{"compound": "tetragonal strontium titanium trioxide", "system": "point defect Cr_Ti, charge 0, spin 1, about C1 symmetry, nucleus: O with 1 Ti at 1.89 Å, 1 Cr at 2.01 Å and 2 Sr at 2.65 to 2.67 Å, 2.01 Å from the atom with the most spin", "method": "r²SCAN on HSE06 geometries", "remark": "some of the distortion may be the host's own; in a test radical the isotropic part was over 25% off the all-electron value", "isotropic ¹⁷O hyperfine coupling a [MHz]": 0.62, "axial ¹⁷O hyperfine coupling b (A∥ = a + 2b) [MHz]": -1.39}
{"compound": "wurtzite beryllium monoxide", "space_group": "P63mc", "system": "point defect Na_Be, Δμ_i = 0 for all elements, relative to the elemental phases", "method": "r²SCAN with HSE06 band edges", "remark": "not converged with the cell's size; not checked against measurements", "formation energy with Fermi level in mid gap [eV]": 3.85, "most stable charge with Fermi level in mid gap [e]": -1}
{"compound": "the aqueous oxidation of the Si-H bond of SiH-H on an edge of a ten-atom cage cut from silicon and capped with H, as on a (100) face (a cluster model of silicon) by peracetic acid with HF", "system": "3 further explicit waters, etchant at 1 mol/L, its parts already together, one-step oxidation", "method": "ωB97M-V/SMD//B3LYP-D4", "remark": "this method missed its lab check", "electronic energy of the reactant complex relative to the separated reactants [kJ/mol]": -25.4, "electronic energy of the transition state relative to the separated reactants (Si-O forms, H-O forms, Si-H breaks, O-O breaks and 4 H transfers) [kJ/mol]": 84.8, "electronic energy of the product complex relative to the separated reactants [kJ/mol]": -462.2}
{"compound": "Ga vacancy near the interface of coherently strained Al0.25Ga0.75N on GaN(0001)", "system": "in GaN, 1.6 Å from interface 2 (GaN (000-1), N face, against Al0.25Ga0.75N), 4 N neighbours", "method": "hybrid DFT (HSE06)", "remark": "one site in one model; this method missed its lab check", "vertical level above valence band of GaN (charge -1 to -2) [eV]": 2.42, "relaxation energy after the vertical transition (charge -1 to -2) [eV]": 0.61, "vertical level above valence band of GaN (charge -2 to -1) [eV]": 1.26, "relaxation energy after the vertical transition (charge -2 to -1) [eV]": 0.55, "mass-weighted displacement ΔQ between the charge states (-1/-2) [amu^½ Å]": 1.8}
{"compound": "the gas-phase protolysis W(CH3)5(NH2) + NH3 → W(CH3)4(NH2)2 + CH4", "method": "ωB97M-V//ωB97X-D3(BJ)", "Eckart tunneling factor at the highest transition state (100 °C)": 5, "Eckart tunneling factor at the highest transition state (200 °C)": 2.5, "Eckart tunneling factor at the highest transition state (300 °C)": 1.8, "Eckart tunneling factor at the highest transition state (400 °C)": 1.5}
{"compound": "CHOH(ads) on Mo(110) with an initial acetylacetonate coverage of 2.3 per nm²", "system": "1.75 nm² cell, acac: acetylacetonate", "method": "RPBE//rev-vdW-DF2", "remark": "the same calculation in rev-vdW-DF2 missed its lab check on clean surfaces; an adsorbed state may be short-lived; the layer has a lower arrangement that the search missed; the clean surface's cell may differ in width", "change in adsorption energy from the clean surface (positive if weaker) [eV]": 0.28}
{"compound": "clean Si(100)-p(2×2) buckled-dimer surface after addition of 6.8 HBr per nm²", "system": "recoil ejection of Br from the surface, kick along the outward normal to the Br atom, which has 1 Br-Si bond to the surface and is outermost, 1.18 nm² cell at 0 K, one trajectory after a recoil of 4.076 eV, the departing fragment being the kicked atoms with any ligands that hung on them, less any that have broken away", "method": "r²SCAN molecular dynamics", "remark": "may be off, as the trajectory didn't conserve energy well", "force pulling the departing fragment back (at 18.39 fs) [eV/Å]": 1.80, "force pulling the departing fragment back (at 35.99 fs) [eV/Å]": 2.12, "force pulling the departing fragment back (at 57.99 fs) [eV/Å]": 2.01, "force pulling the departing fragment back (at 88.79 fs) [eV/Å]": 0.05, "force pulling the departing fragment back (at 126.19 fs) [eV/Å]": 2.14, "force pulling the departing fragment back (at 394.59 fs) [eV/Å]": -0.32}
{"compound": "(0001)-oriented hexagonal La2O3 with a hydroxylated surface (OH coverage: 10.0 nm⁻²)", "system": "band of the bend of OH bonded to three La (the 4th highest in wavenumber of 4 such; one mode per cell) at the reacting site after the step O-H* + O-HfCl3* → (O)2HfCl2* + HCl (earlier: HfCl4 binds at O-H and loses Cl as HCl), in-plane cell area of 1.2 nm²", "method": "DFT-PBEsol", "remark": "such values missed their lab check in r2SCAN+rVV10; one of several forms of this termination; the product may have lower forms; less sure, as it couples to atoms that were held", "harmonic wavenumber [cm-1]": 452}
{"compound": "HfO2(-111) (monoclinic phase, bare surface)", "system": "ligand transfer O* + CH3COCl → O-CO(CH3)* + Cl*, which hands Cl to a top Hf atom (originally bonded to 6 O), surface area of 1.31 nm² per cell", "method": "rev-vdW-DF2//r²SCAN+rVV10", "remark": "not checked against measurements", "adsorption energy before reaction (negative if bound) [eV]": -0.93, "reaction energy (from the separated reactants to the product) [eV]": -2.53}
{"compound": "SiCl3–H bond-breaking step SiHCl3* → SiCl3* + H* on Si-terminated CoSi2(111) with 1.3 iPr-amd nm⁻² preadsorbed", "system": "1.49 nm² cell, iPr-amd: N,N'-diisopropylacetamidinate", "method": "harmonic transition-state theory on r²SCAN+rVV10//rev-vdW-DF2", "remark": "the same calculation in rev-vdW-DF2 missed its lab check on clean surfaces' barriers; may be too fast, as any rise to the separated fragments isn't counted", "log10 of the forward rate constant in s⁻¹ (200 °C)": 5.6, "log10 of the forward rate constant in s⁻¹ (300 °C)": 6.9, "log10 of the forward rate constant in s⁻¹ (400 °C)": 7.8, "log10 of the reaction probability per collision from the gas (300 °C, if the layer doesn't block it)": -5.9}
{"compound": "amorphous oxide with a metal composition of In:Ga:Zn = 1:2:1", "system": "Ga atom (bonded to 4 O; 3.43 Å from the defect) at interstitial H (charge -1; as H on metal; nearest metals Ga at 1.5 Å, Zn at 2.3 Å, Ga at 3.1 Å, Ga at 3.2 Å and Ga at 3.2 Å)", "method": "HSE06 on r²SCAN geometries", "remark": "such values missed their lab check; a learned potential made the glass; usually not the lowest form at this charge", "quadrupole coupling C_Q of ⁷¹Ga [MHz]": 14.6}
{"compound": "a-InGaZnO4 (cooling rate 3 K/ps)", "system": "O atom (bonded to 1 In and 2 Ga; 2.70 Å from the defect) at interstitial H (charge -1; as H on metal; nearest metals In at 1.8 Å, Zn at 2.5 Å, Ga at 2.9 Å, In at 3.1 Å and Ga at 3.1 Å)", "method": "LAK on r²SCAN geometries", "remark": "such values missed their lab check; a learned potential made the glass; usually not the lowest form at this charge; includes a lasting rearrangement of the glass", "quadrupole coupling C_Q of ¹⁷O [MHz]": 4.72}